Computed values

near-interface N dangling-bond defect (N bonded to two Si) with additional H in Si3N4/Si(001), at a depth of 0.7 Å in the Si from interface 1; HISS (remark: one site in one model; shallow levels aren't counted; a lower structure may be missing; includes a wider rearrangement of the stack); ground-state charge state in the p-type limit (E_F at the Si VBM): 2 e; stable charge state with the Fermi level at the conduction band minimum of Si: 0.00 e
a Si vacancy near the interface of SiO2 on Si(001) (model 3), 8.8 Å into the Si from interface 2, at a site bonded to 4 Si; HISS (remark: one site in one model; shallow levels aren't counted; the defect moves or rebonds away from this site); ground-state charge state in the p-type limit (E_F at the Si VBM): 1 e; stable charge state with the Fermi level at the conduction band minimum of Si: -1 e
Si dangling bond back-bonded to three Si atoms near the interface of a Si(001)/SiO2/Al2O3 stack, 0.5 Å inside the Si from interface 1, where its top (001) surface meets SiO2; TASK (remark: one site in one model; shallow levels aren't counted); ground-state charge state in the p-type limit (E_F at the Si VBM): 0.00 e; stable charge state with the Fermi level at the conduction band minimum of Si: -1 e
•Si≡Si3 defect near the HfSiO4/Si(001) interface, distance from interface 2 0.6 Å, within Si, underside (001) face adjoining HfSiO4; HISS (remark: one site in one model; shallow levels aren't counted); ground-state charge state in the p-type limit (E_F at the Si VBM): 1 e; stable charge state with the Fermi level at the conduction band minimum of Si: -1 e